* Pnma SrNbO3(100) on R-3m CdCN2(11-20): r²SCAN+rVV10 shortest interatomic distance across the interface 2.10 Å, potential step due to the interface dipole -1.28 eV
* ZrPt$_3$–Ge(111) interface: r²SCAN with HSE06 band edges (remark: this method failed its lab check) n-type barrier height 0.72 eV, p-type barrier height -0.06 eV
* GaTe on MoSTe: r²SCAN+rVV10 with HSE06 band edges conduction band offset of GaTe with respect to MoSTe -0.237 eV
* HfO$_2$ with a crystalline Hf$_3$ZrN$_4$ metal gate, interfacial oxygen 4.5 nm⁻²: r2SCAN meta-GGA (remark: a learned potential made the glass) vacuum work function of the separated metal slab 5.381 eV